DFT results

vdW-DF-C09 gives the (001) face of Mg4In3Ga2 (space group No. 12) (film thickness 8.9 Å) (remark: doubtful: it includes the strain energy of another functional's geometry) an E_surf of 0.83 J/m2.
MACE-MPA-0 (machine-learned potential) gives the (110) face of MgSc2Fe (space group No. 123) (film thickness 4.4 Å) an E_surf of 1.07 J/m2.
SevenNet-0 (machine-learned potential) predicts that the (010) face of NbCuTe2 (space group No. 11) (film thickness 5.7 Å) has an E_surf of 0.38 J/m2.
GGA-PBEsol gives the (110) face of Sc3MnNi2 (space group No. 123) (film thickness 6.6 Å) an E_surf of 1.55 J/m2.
r2SCAN+SOC predicts that the (101) surface of MgV2Ir3 (space group P4/mmm) (8.2 Å film) (remark: doubtful: it includes the strain energy of another functional's geometry) has an E_surf of 2.50 J/m2.
WC predicts that the (110) surface of Zr2Ru3PdSi3 (space group Amm2) (3.5 Å film) (remark: doubtful: it includes the strain energy of another functional's geometry) has an E_surf of 2.45 J/m2.
r2SCAN meta-GGA gives the (100) face of Sc3Pd7 (space group No. 12) (film thickness 14.1 Å) an E_surf of 1.52 J/m2.
SevenNet-l3i5 (machine-learned potential) gives the (11-20) face of Zr4ZnGaC2 (space group No. 187) (film thickness 6.6 Å) an E_surf of 1.43 J/m2.
DFT-LDA gives the (110) face of Pd2ZnIn (space group No. 225) (film thickness 8.9 Å) an E_surf of 1.25 J/m2.
r2SCAN meta-GGA gives the (110) face of RhAg3Zn4 (space group No. 123) (film thickness 10.8 Å) an E_surf of 1.22 J/m2.
EAM (force field) gives the (11-20) face of Co3Ni2Ag (space group No. 187) (film thickness 7.6 Å) an E_surf of 1.65 J/m2.
r2SCAN+SOC gives the (11-20) face of Sr2LaRh (space group No. 160) (film thickness 10.4 Å) an E_surf of 0.53 J/m2.
r2SCAN+rVV10 predicts that the (110) surface of ScRhCoIn (space group F-43m) (4.4 Å film) has an E_surf of 1.81 J/m2.
MACE-MPA-0 (machine-learned potential) gives the (11-20) surface of LaAuO (space group R-3m) (10.1 Å film) an E_surf of 0.68 J/m2.
GGA-PBEsol predicts that the (11-20) surface of SrNiCuSi (space group R3m) (6.1 Å film) has an E_surf of 1.30 J/m2.
r2SCAN meta-GGA predicts that the (10-10) face of AgCuAl3 (space group No. 164) (film thickness 11.0 Å) has an E_surf of 1.27 J/m2.
WC gives the (101) face of Sc2BiO2 (space group No. 139) (film thickness 7.0 Å) an E_surf of 1.07 J/m2.
PET-OMat-S (machine-learned potential) gives the (10-10) face of Y6FeSn2 (space group No. 189) (film thickness 7.0 Å) an E_surf of 0.95 J/m2.
r2SCAN meta-GGA predicts that the (100) face of Al5P4Sb (space group No. 82) (film thickness 4.4 Å) has an E_surf of 1.20 J/m2.
PET-OMat-S (machine-learned potential) predicts that the (110) face of MgCo3Al2 (space group No. 123) (film thickness 4.0 Å) has an E_surf of 1.68 J/m2.
r2SCAN meta-GGA predicts that the (100) face of W2B3 (space group No. 44) (film thickness 6.1 Å) has an E_surf of 3.46 J/m2.
optB86b-vdW predicts that the (010) face of MgCdSe2 (space group No. 8) (film thickness 10.6 Å) (remark: doubtful: it includes the strain energy of another functional's geometry) has an E_surf of 0.53 J/m2.
SevenNet-l3i5 (machine-learned potential) predicts that the (001) surface of IrInO4 (space group P2/c) (5.3 Å film) has an E_surf of 0.99 J/m2.
r2SCAN+SOC predicts that the (0001) face of Y2Pt6Si (space group No. 166) (film thickness 11.5 Å) (remark: doubtful: it includes the strain energy of another functional's geometry) has an E_surf of 1.05 J/m2.
r2SCAN meta-GGA predicts that the (0001) surface of Y4Zr3O12 (space group R-3) (8.8 Å film) has an E_surf of 0.97 J/m2.
PET-OMAD-S (machine-learned potential) gives the (001) surface of Sr5Ca2 (space group C2/c) (5.3 Å film) an E_surf of 0.42 J/m2.
BEEF-vdW predicts that the (10-11) surface of FeCo4 (space group P-3m1) (8.5 Å film) (remark: doubtful: it includes the strain energy of another functional's geometry) has an E_surf of 2.34 J/m2.
SevenNet-0 (machine-learned potential) gives the (0001) surface of Ni3Sn4 (space group R-3m) (8.7 Å film) an E_surf of 0.47 J/m2.
rMS-RPBEl gives the (0001) surface of Co2GaGe2 (space group P-3m1) (14.1 Å film) (remark: doubtful: it includes the strain energy of another functional's geometry) an E_surf of 1.17 J/m2.
MEAM (force field) gives the (100) face of TiPd7 (space group No. 139) (film thickness 5.8 Å) an E_surf of 2.06 J/m2.
PET-OMat-S (machine-learned potential) gives the (110) face of MnFeAl (space group No. 107) (film thickness 9.4 Å) an E_surf of 2.25 J/m2.
GGA-PBEsol predicts that the (110) face of Nb2CrRu (space group No. 123) (film thickness 8.7 Å) has an E_surf of 2.87 J/m2.